Computed values

Mg6SnAl (P4/mmm) by r2SCAN meta-GGA => phonon-limited resistivity at 300 K 7.8 μΩ cm
Pb3GeSe4 (P4/mmm) by r2SCAN meta-GGA => volume 27.9 Å³/atom
B2 CoHf (Pm-3m), on the lattice of CoIn by DFT (PBEsol) => density of states within about 0.2 eV of the Fermi level 1.042 states/eV per atom, mean Fermi velocity 4.065 10⁵ m/s, spin polarisation near the Fermi level -12.33 %, largest spin moment on one atom 0.417 μB
MoN (P6$_{3}$/mmc), at a pressure of 3 GPa by r2SCAN meta-GGA => phonon-limited resistivity at 300 K 17.3 μΩ cm
Ag$_{4}$TeSe$_{5}$ (I4/m) by HSE06 hybrid DFT => computed band gap 0.00 eV
AgBa$_{2}$ (I4/mmm) by DFT-LDA => volume 38.3 Å³/atom
Y2ZrScP2 (Immm) by DFT (PBEsol) => volume 20.1 Å³/atom
Al$_{6}$CuAg$_{2}$ (P-3m1) by PET-OMAD-S (machine-learned potential) => elastic constant C44 33.31 GPa, Poisson's ratio (Hill average) 0.332, longitudinal speed of sound in a polycrystal 5.337 km/s, transverse speed of sound in a polycrystal 2.674 km/s, elastic Debye temperature 344.2 K
PdAuTi$_{6}$ (Pm-3) by DFT (PBEsol) => energy of formation -0.39 eV/atom
PdSiGe (Pmn2$_{1}$) by PET-OMat-S (machine-learned potential) => lowest optical phonon at the zone centre (negative if imaginary) 55.65 cm⁻¹
RhYTe (F-43m) by PET-OMAD-S (machine-learned potential) => lowest optical phonon at the zone centre (negative if imaginary) 136.0 cm⁻¹, mean lattice thermal conductivity at 300 K 6.449 W/(m K), mean lattice thermal conductivity at 300 K with a single isotope of each element 6.536 W/(m K)
SnScSbTe$_{4}$ (R3m), uniaxial [0001] strain of -2% by rVV10 => volume 32.4 Å³/atom
Al$_{2}$BaO$_{4}$ (Ama2), +2% biaxial strain parallel to (001) by HSE06 hybrid DFT => computed smallest direct gap 5.531 eV; vs experiment: unstrained Al2BaO4 (P63): band gap = 5.8 eV (approximate)
Sn$_{2}$ZnHgSb$_{4}$ (I-4) by HSE06 hybrid DFT => energy of formation -0.07 eV/atom
L12 Ni$_{3}$Mn, +2% [110] uniaxial strain, lateral dimensions fixed by DFT (PBEsol) => density of states within about 0.2 eV of the Fermi level 1.119 states/eV per atom, mean Fermi velocity 2.407 10⁵ m/s, spin polarisation near the Fermi level 12.08 %, largest spin moment on one atom 3.107 μB, energy relative to the unstrained cell 4.645 meV/atom, uniaxial stress, positive in tension 6.769 GPa; vs experiment: unstrained Ni3Mn (Pm-3m): ordered moment = 3.18 μB (for Mn, ordered alloy, average Mn moment)
Ge$_{2}$SeTe (R3m), +1% biaxial strain parallel to (0001) by DFT-LDA => volume 25.4 Å³/atom
Al3P2As (P-4m2), at 3 GPa by DD-RSH-CAM => computed band gap 2.14 eV
In$_{2}$Ni$_{6}$N (Fm-3m) by DFT-LDA => volume 11.3 Å³/atom
PdSi (P4/nmm) by DFT-LDA => density of states within about 0.2 eV of the Fermi level 0.235 states/eV per atom, mean Fermi velocity 7.082 10⁵ m/s
BAl$_{3}$P$_{2}$As$_{2}$ (Pmm2) by GFN1-xTB (tight binding) => elastic Debye temperature 370.9 K
RuFeSi$_{8}$ (Cmmm) by SevenNet-0 (machine-learned potential) => lowest optical phonon at the zone centre (negative if imaginary) 53.84 cm⁻¹
Pb5S3Se2 (R-3m) by r2SCAN meta-GGA => lowest optical phonon at the zone centre (negative if imaginary) 23.72 cm⁻¹
Ir$_{2}$FeMn (I-4m2) by DFT (PBEsol) (remark: doubtful) => lowest optical phonon at the zone centre (negative if imaginary) 130.1 cm⁻¹
orthorhombic BaSi$_{2}$, uniaxial [001] strain of +1% by DD-r2SCANH => computed band gap 1.41 eV; vs experiment: unstrained BaSi2 (orthorhombic, BaSi2 type, Pnma): band gap = 1.3 eV (300 K, indirect; one of two listed values)